| Crystal | Space group | Method | Calculated electronic band gap [eV] |
|---|---|---|---|
| Ag2GaBSe4 | I-4 | r²SCAN+rVV10 | 1.38 |
| rhombohedral PbNb2O6 | R3m | r²SCAN+rVV10 | 3.08 |